DFT results

r2SCAN with HSE06 band edges gives the Fe_{Al} defect in ordered Ga0.75Al0.25P in P-43m, #215 (ordered alloy, at the chemical-potential limit that minimizes the defect formation energy, μ_Fe = -0.09 eV and μ_Al = -0.69 eV referenced to the elements) (remark: not checked against measurements) a formation energy in the 0 charge state with the Fermi level at the valence band maximum of 1.47 eV, a formation energy in the -1 charge state with the Fermi level at the valence band maximum of 2.55 eV, a formation energy in the -2 charge state with the Fermi level at the valence band maximum of 4.56 eV and a midgap formation energy of 1.40 eV.
r2SCAN with HSE06 band edges predicts that the N_{Se} defect in ordered Mg0.125Zn0.875Se in F-43m, #216 (ordered alloy, 16e, first shell 3 Zn and 1 Mg at 2.47 Å on average, optimal growth conditions for the defect, Δμ_N = -1.03 eV, Δμ_Se = -1.7 eV (elemental reference)) (remark: not checked against measurements) has a formation energy in the +1 charge state with the Fermi level at the valence band maximum of 3.04 eV, a formation energy in the 0 charge state with the Fermi level at the valence band maximum of 2.73 eV, a formation energy in the -1 charge state with the Fermi level at the valence band maximum of 2.90 eV and a midgap formation energy of 1.65 eV.
r2SCAN+rVV10 with HSE06 band edges + a hydrogenic model with r2SCAN's band mass predicts that P on Pb's site in rock-salt PbSe in Fm-3m (in the growth that favours it most, with chemical potentials relative to the elements of 0 eV for P and -0.97 eV for Pb) (remark: not checked against measurements) has a formation energy in the 0 charge state with the Fermi level at the valence band maximum of 1.65 eV.
r2SCAN with HSE06 band edges predicts that Ru on Ga's site in luzonite Ga3AlAs4 in P-43m (an ordered alloy, in the growth that favours it most, with chemical potentials relative to the elements of -0.6 eV for Ru and -0.53 eV for Ga) (remark: the defect may not keep this charge in a larger cell; not checked against measurements) has a formation energy in the -3 charge state with the Fermi level at the valence band maximum of 7.68 eV.
r2SCAN+rVV10 with HSE06 band edges gives the Co_{Mg} defect in ordered Mg0.75Cd0.25Te in P-43m, #215 (ordered alloy, at the chemical-potential limit that minimizes the defect formation energy, μ_Co = 0 eV and μ_Mg = -1.75 eV referenced to the elements) (remark: not checked against measurements) a formation energy in the 0 charge state with the Fermi level at the valence band maximum of 0.59 eV, a formation energy in the -1 charge state with the Fermi level at the valence band maximum of 2.75 eV and a midgap formation energy of 0.59 eV.
r2SCAN with HSE06 band edges gives the Mo_{In} defect in ordered In0.5Al0.5P in P-4m2, #115 (dopant-favourable growth limit, (Δμ_Mo, Δμ_In) = (-1.16, -0.5) eV with respect to the elements) (remark: not checked against measurements) a formation energy in the +3 charge state with the Fermi level at the valence band maximum of 2.26 eV, a formation energy in the +2 charge state with the Fermi level at the valence band maximum of 1.65 eV, a formation energy in the +1 charge state with the Fermi level at the valence band maximum of 1.63 eV, a formation energy in the 0 charge state with the Fermi level at the valence band maximum of 2.88 eV, a formation energy in the -1 charge state with the Fermi level at the valence band maximum of 4.74 eV and a formation energy in the -2 charge state with the Fermi level at the valence band maximum of 7.33 eV.
r2SCAN with HSE06 band edges gives Zn on Al's site in Ga7AlAs8 in F-43m (an ordered alloy, in the growth that favours it most, with chemical potentials relative to the elements of -0.22 eV for Zn and -1.03 eV for Al) (remark: not checked against measurements) a formation energy in the -1 charge state with the Fermi level at the valence band maximum of 0.59 eV and a midgap formation energy of -0.16 eV.
r2SCAN+rVV10 with HSE06 band edges gives the Pd_{i} defect in α-germanium selenide (growth conditions chosen to minimise the dopant's formation energy, Pd chemical potential -0.91 eV referenced to the element) (remark: a lower state may be missing; not converged with the cell's size; not checked against measurements) a formation energy in the -1 charge state with the Fermi level at the valence band maximum of 2.75 eV.
r2SCAN+rVV10 with HSE06 band edges + a hydrogenic model with r2SCAN's band mass gives the Sc_{Ge} defect in ordered GeSe0.25S0.75 in P-1, #2 (ordered alloy, 3-fold S-coordinated 2i site, mean neighbor distance 2.44 Å, growth limit where the defect forms most readily, μ − μ(element) = -4.65 eV for Sc and 0 eV for Ge) (remark: not checked against measurements) a formation energy in the 0 charge state with the Fermi level at the valence band maximum of 2.44 eV.
r2SCAN with HSE06 band edges gives a vanadium substitutional on magnesium in sellaite (magnesium fluoride) (dopant-favourable growth limit, (Δμ_V, Δμ_Mg) = (0, -2.34) eV with respect to the elements) (remark: the defect may not keep this charge in a larger cell; not checked against measurements) a formation energy in the -1 charge state with the Fermi level at the valence band maximum of 10.25 eV.
r2SCAN with HSE06 band edges gives the K_{i} defect in B-niobium pentoxide (growth conditions chosen to minimise the dopant's formation energy, K chemical potential -2.51 eV referenced to the element) (remark: a lower state may be missing; not checked against measurements) a formation energy in the +1 charge state with the Fermi level at the valence band maximum of 0.13 eV and a midgap formation energy of 2.16 eV.
HSE06 hybrid DFT gives the Be_{Al} defect in ordered In0.125Al0.875N in Cm, #8 (ordered alloy, Wyckoff 4b, NN: 4 N, d_avg = 1.89 Å, Δμi = 0 vs. pure elements) (remark: not checked against measurements) a formation energy in the +1 charge state with the Fermi level at the valence band maximum of 3.31 eV.
r2SCAN with HSE06 band edges gives the Rh_{Y} defect in trigonal yttrium oxyfluoride (dopant-favourable growth limit, (Δμ_Rh, Δμ_Y) = (0, -7.6) eV with respect to the elements) (remark: not checked against measurements) a formation energy in the -3 charge state with the Fermi level at the valence band maximum of 15.09 eV and a midgap formation energy of 2.28 eV.
r2SCAN with HSE06 band edges gives interstitial Ar in MgAl2O4 spinel in Fd-3m (in the growth that favours it most, with chemical potentials relative to the elements of 0 eV for Ar) (remark: a lower state may be missing; not checked against measurements) a formation energy in the +2 charge state with the Fermi level at the valence band maximum of 3.58 eV and a formation energy in the +1 charge state with the Fermi level at the valence band maximum of 6.02 eV.
r2SCAN with HSE06 band edges gives the Cl_{i} defect in ordered In0.25Al0.75P in P-43m, #215 (ordered alloy, under the most favorable growth conditions for the defect, Δμ_Cl = -1.88 eV relative to the elemental phase) (remark: a lower state may be missing; not checked against measurements) a formation energy in the +2 charge state with the Fermi level at the valence band maximum of 2.93 eV, a formation energy in the +1 charge state with the Fermi level at the valence band maximum of 2.46 eV, a formation energy in the -1 charge state with the Fermi level at the valence band maximum of 5.27 eV and a midgap formation energy of 3.66 eV.
r2SCAN with HSE06 band edges gives H on O's site in MgZnO2 in Pmc21 (an ordered alloy, on the 2a site with 2 Mg + 2 Zn neighbours at a mean 1.98 Å, in the growth that favours it most, with chemical potentials relative to the elements of -0.71 eV for H and -3.28 eV for O) (remark: the host itself is unstable; the chemical potentials are unsure; not checked against measurements) a formation energy in the +1 charge state with the Fermi level at the valence band maximum of -0.98 eV and a midgap formation energy of 0.96 eV.
r2SCAN with HSE06 band edges gives interstitial Si in rhombohedral LaAlO3 in R-3c (in the growth that favours it most, with chemical potentials relative to the elements of 0 eV for Si) (remark: a lower state may be missing; not checked against measurements) a formation energy in the +3 charge state with the Fermi level at the valence band maximum of -2.49 eV, a formation energy in the +2 charge state with the Fermi level at the valence band maximum of 0.86 eV, a formation energy in the +1 charge state with the Fermi level at the valence band maximum of 4.99 eV and a formation energy in the 0 charge state with the Fermi level at the valence band maximum of 9.48 eV.
r2SCAN with HSE06 band edges gives the Mn_{Ga} defect in wurtzite gallium nitride (dopant-favourable growth limit, (Δμ_Mn, Δμ_Ga) = (-0.43, -0.27) eV with respect to the elements) (remark: not checked against measurements) a formation energy in the +2 charge state with the Fermi level at the valence band maximum of -0.80 eV, a formation energy in the +1 charge state with the Fermi level at the valence band maximum of 0.12 eV, a formation energy in the 0 charge state with the Fermi level at the valence band maximum of 1.48 eV, a formation energy in the -1 charge state with the Fermi level at the valence band maximum of 3.44 eV and a midgap formation energy of 1.48 eV.
r2SCAN with HSE06 band edges predicts that the K_{Zr} defect in ordered Hf0.5Zr0.5O2 in Cmmm, #65 (dopant-favourable growth limit, (Δμ_K, Δμ_Zr) = (-2.19, -9.04) eV with respect to the elements) (remark: the host itself is unstable; the chemical potentials are unsure; not checked against measurements) has a formation energy in the -1 charge state with the Fermi level at the valence band maximum of 8.21 eV, a formation energy in the -3 charge state with the Fermi level at the valence band maximum of 9.73 eV and a midgap formation energy of 1.78 eV.
r2SCAN with HSE06 band edges gives the Li_{Si} defect in diamond cubic silicon in Fd-3m, #227 (dopant-favourable growth limit, (Δμ_Li, Δμ_Si) = (-0.42, 0) eV with respect to the elements) (remark: not checked against measurements) a formation energy in the +2 charge state with the Fermi level at the valence band maximum of 3.28 eV.
r2SCAN with HSE06 band edges predicts that the Nb_{Zr} defect in monoclinic zirconia in P2_1/c, #14 (dopant-favourable growth limit, (Δμ_Nb, Δμ_Zr) = (-0.77, -3.63) eV with respect to the elements) (remark: not checked against measurements) has a formation energy in the -3 charge state with the Fermi level at the valence band maximum of 15.73 eV.
r2SCAN with HSE06 band edges predicts that Cu on Ta's site in ferroelectric LiTaO3 in R3c (in the growth that favours it most, with chemical potentials relative to the elements of -0.47 eV for Cu and -8.51 eV for Ta) (remark: not checked against measurements) has a formation energy in the -2 charge state with the Fermi level at the valence band maximum of 7.47 eV, a formation energy in the -3 charge state with the Fermi level at the valence band maximum of 10.22 eV, a formation energy in the -4 charge state with the Fermi level at the valence band maximum of 14.43 eV and a midgap formation energy of 2.04 eV.
r2SCAN with HSE06 band edges predicts that the Ag_{Si} defect in Si2CN4 (silicon carbodiimide nitride) in Aea2, #41 (at chemical potentials of 0 eV (Ag) and -2.98 eV (Si) with respect to the elemental reference phases) (remark: the host itself is unstable; the chemical potentials are unsure; not converged with the cell's size; not checked against measurements) has a formation energy in the +2 charge state with the Fermi level at the valence band maximum of 3.92 eV, a formation energy in the +1 charge state with the Fermi level at the valence band maximum of 4.79 eV, a formation energy in the 0 charge state with the Fermi level at the valence band maximum of 6.53 eV, a formation energy in the -1 charge state with the Fermi level at the valence band maximum of 8.01 eV, a formation energy in the -2 charge state with the Fermi level at the valence band maximum of 10.46 eV and a midgap formation energy of 4.68 eV.
r2SCAN+rVV10 with HSE06 band edges gives the Si_{i} defect in rhombohedral bismuth telluride (growth conditions chosen to minimise the dopant's formation energy, Si chemical potential 0 eV referenced to the element) (remark: a lower state may be missing; not checked against measurements) a formation energy in the +4 charge state with the Fermi level at the valence band maximum of -0.10 eV, a formation energy in the +3 charge state with the Fermi level at the valence band maximum of 0.39 eV, a formation energy in the +2 charge state with the Fermi level at the valence band maximum of 0.53 eV and a midgap formation energy of 1.38 eV.
r2SCAN with HSE06 band edges gives the Br_{N} defect in ordered Ga0.125Al0.875N in Cm, #8 (ordered alloy, Wyckoff position 4b coordinated by 3 Al and 1 Ga atoms at 1.90 Å on average, in the growth limit that minimizes the defect formation energy, with Br and N chemical potentials of -1.31 and -1.3 eV referenced to the pure elements) (remark: not converged with the cell's size; not checked against measurements) a formation energy in the +1 charge state with the Fermi level at the valence band maximum of 3.98 eV, a formation energy in the -1 charge state with the Fermi level at the valence band maximum of 13.98 eV and a formation energy in the -2 charge state with the Fermi level at the valence band maximum of 19.53 eV.